Computed values

[r2SCAN+rVV10] freestanding (001)-oriented tetragonal Hf0.5Zr0.5O2 (P42/nmc) thin film with a thickness of 6 cation layers, orientation given for a 3.6 Å × 3.6 Å × 5.2 Å cell, alternating hafnium and zirconium planes, 2×1 lateral cell, bare surfaces (remark: this method missed its lab check; it may have no barrier to the lower form; only metastable): cation layer 1–2 spacing change vs. bulk (layer 1 at surface, avg. of both sides) = 1.8 %, cation layer 2–3 spacing change vs. bulk (layer 1 at surface, avg. of both sides) = 0.9 %, cation layer 3–4 spacing change vs. bulk (layer 1 at surface, avg. of both sides) = 0.5 %
[r2SCAN+rVV10] a free-standing (001) film of 6 cation layers cut from antipolar orthorhombic (Pbca) ZrO2, indexed on a 10.1 × 5.3 × 5.1 Å cell, bare (remark: this method missed its lab check): cation layer 1–2 spacing change vs. bulk (layer 1 at surface, avg. of both sides) = -1.6 %, cation layer 2–3 spacing change vs. bulk (layer 1 at surface, avg. of both sides) = 0.0 %, cation layer 3–4 spacing change vs. bulk (layer 1 at surface, avg. of both sides) = -0.1 %
[r2SCAN+rVV10] isolated slab with 6 metal-atom layers built from bulk ferroelectric Pca21 HfO2 in the (010) orientation, c as the polar axis, biaxial strain of +1.5%, no adsorbates (remark: this method missed its lab check; it may have no barrier to the lower form; only metastable): cation layer 1–2 spacing change vs. bulk (layer 1 at surface, avg. of both sides) = -4.2 %, cation layer 2–3 spacing change vs. bulk (layer 1 at surface, avg. of both sides) = 0.3 %, cation layer 3–4 spacing change vs. bulk (layer 1 at surface, avg. of both sides) = -1.0 %